First-principles data

rhombohedral MnCoC<sub>2</sub>O<sub>6</sub> (space group R-3) / PET-OMat-S (machine-learned potential) (remark: not the ground state) / lowest ω<sub>opt</sub>(Γ) (< 0 if imaginary): 171.0 1/cm